First-principles data

With r²SCAN with HSE06's shift, we obtain for a-Ge40Te34Se26 (remark: a learned potential made the glass) a real part of the refractive index at 1550 nm of 3.741.
With r²SCAN with HSE06's shift, we obtain for a-As26Se45Te29 (remark: a learned potential made the glass) a real part of the refractive index at 1550 nm of 3.485.
With r²SCAN with HSE06's shift, we obtain for amorphous Sb36As28Se36 (remark: a learned potential made the glass) a real part of the refractive index at 1550 nm of 4.071.
With r²SCAN with HSE06's shift, we obtain for a-Ge38Te62 (remark: a learned potential made the glass) a real part of the refractive index at 1550 nm of 4.468.
With r²SCAN with HSE06's shift, we obtain for a-Sb38Ge30Te21Se11 (remark: a learned potential made the glass) a real part of the refractive index at 1550 nm of 5.089.
With r²SCAN with HSE06's shift, we obtain for a-Ge37As12Se51 (remark: a learned potential made the glass) a real part of the refractive index at 1550 nm of 3.036.
Calculations on a-As15Ge7Se78 with r²SCAN with HSE06's shift (remark: a learned potential made the glass) yield a real part of the refractive index at 1550 nm of 2.660.
With r²SCAN with HSE06's shift, we obtain for a-Sb30Ge16Te39Se15 (remark: a learned potential made the glass) a real part of the refractive index at 1550 nm of 4.760.
Calculations on a-Si28Sb9Te63 with r²SCAN with HSE06's shift (remark: a learned potential made the glass) yield a real part of the refractive index at 1550 nm of 3.195.
Calculations on a-Sb29Ge6Se65 with r²SCAN with HSE06's shift (remark: a learned potential made the glass) yield a real part of the refractive index at 1550 nm of 3.126.
With r²SCAN with HSE06's shift, we obtain for a-Sb16Ge15Te62Se7 (remark: a learned potential made the glass) a real part of the refractive index at 1550 nm of 4.621.
With r²SCAN with HSE06's shift, we obtain for amorphous Sb26Ge17Se57 (remark: a learned potential made the glass) a real part of the refractive index at 1550 nm of 3.247.
Calculations on amorphous Sb40Se35Te25 with r²SCAN with HSE06's shift (remark: a learned potential made the glass) yield a real part of the refractive index at 1550 nm of 4.098.
Calculations on amorphous Si50S30Se20 with r²SCAN with HSE06's shift (remark: a learned potential made the glass) yield a real part of the refractive index at 1550 nm of 2.403.
With r²SCAN with HSE06's shift, we obtain for a-Ge25Sb20S40Te15 (remark: a learned potential made the glass) a real part of the refractive index at 1550 nm of 3.304.
Calculations on a-Sb40Se50Te10 with r²SCAN with HSE06's shift (remark: a learned potential made the glass) yield a real part of the refractive index at 1550 nm of 3.497.